Calculations on the point defect W_Al in monoclinic CuAl in C2/m (the 4i Al site whose nearest neighbor is Cu at 2.50 Å, cell with β = 125°) with r2SCAN + defect scattering theory (remark: not checked against measurements) yield a direction-averaged residual resistivity per atomic percent in the dilute limit of 37.5 μΩ cm per at.%, a specific residual resistivity along the a axis (dilute limit) of 44.1 μΩ cm per at.%, a dilute-limit defect resistivity per at.% for current along b of 34.0 μΩ cm per at.% and a residual resistivity increase per at.% of defects along [001], dilute limit of 31.9 μΩ cm per at.%.
With RPBE + defect scattering theory, we obtain for the point defect Pt_Al in cubic PtAl in P213 (remark: not checked against measurements; only the initial slope, as a whole at.% may add far less; may not be converged with the cell's size; spin-orbit coupling would change it) a dρ_0/dc (c → 0) of 68.2 μΩ cm per at.%.
With RPBE + defect scattering theory, we obtain for Ca on Ta's site in Ta in Im-3m a dρ_0/dc (c → 0) of 5.94 μΩ cm per at.%.
Calculations on the point defect Va_Al in cubic AuAl2 in Fm-3m with RPBE + defect scattering theory (remark: not checked against measurements; spin-orbit coupling would change it) yield a dρ_0/dc (c → 0) of 9.50 μΩ cm per at.%.
With PBEsol + defect scattering theory, we obtain for the point defect Ag_Mo in tetragonal MoSi2 in I4/mmm (remark: not checked against measurements; only the initial slope, as a whole at.% may add far less) a direction-averaged residual resistivity per atomic percent in the dilute limit of 128 μΩ cm per at.%.
Calculations on the point defect Zn_Au in cubic Au in Fm-3m with RPBE + defect scattering theory (remark: spin-orbit coupling would change it) yield a dρ_0/dc (c → 0) of 0.706 μΩ cm per at.%.
Calculations on a substitutional Cl impurity at the Al site in zirconium trialuminide in #139 (Al 4d site, D0_23 structure) with PBEsol + defect scattering theory (remark: not checked against measurements) yield a direction-averaged residual resistivity per atomic percent in the dilute limit of 38.0 μΩ cm per at.%.
Calculations on the point defect Al_i in tetragonal Os2Al3 in I4/mmm with r2SCAN + defect scattering theory (remark: not checked against measurements; may not be converged with the cell's size; a host atom left its site as it relaxed; spin-orbit coupling would change it) yield a direction-averaged residual resistivity per atomic percent in the dilute limit of 38.6 μΩ cm per at.%, a specific residual resistivity along the a axis (dilute limit) of 15.7 μΩ cm per at.% and a residual resistivity increase per at.% of defects along [001], dilute limit of 84.5 μΩ cm per at.%.
Calculations on Al vacancy in Zr3Al in Pm-3m with r2SCAN + defect scattering theory (remark: not checked against measurements) yield a dρ_0/dc (c → 0) of 5.52 μΩ cm per at.%.
With LAK + defect scattering theory, we obtain for interstitial Cl in Al4Ca in I4/mmm (remark: not checked against measurements; a host atom left its site as it relaxed; may depend on the cell's size) a direction-averaged residual resistivity per atomic percent in the dilute limit of 40.5 μΩ cm per at.%.
With r2SCAN + defect scattering theory, we obtain for off-center O on Ni's site in NiAl in Pm-3m (remark: not checked against measurements) a dρ_0/dc (c → 0) of 12.0 μΩ cm per at.%.
Calculations on the point defect Ge_Si in orthorhombic ZrSi2 in Cmcm (the 4c Si site whose nearest neighbor is Si at 2.39 Å) with r2SCAN + defect scattering theory (remark: not checked against measurements) yield a direction-averaged residual resistivity per atomic percent in the dilute limit of 0.322 μΩ cm per at.%, a specific residual resistivity along the a axis (dilute limit) of 0.203 μΩ cm per at.%, a dilute-limit defect resistivity per at.% for current along b of 0.533 μΩ cm per at.% and a residual resistivity increase per at.% of defects along [001], dilute limit of 0.230 μΩ cm per at.%.